Compound & Space group & System & Functional & Conduction band minimum below the vacuum level [eV] \\
\hline
Sr$_{2}$HfTiO$_{6}$ & I4/m & (100) surface plane, 5.6 Å film & PBE & 1.43 \\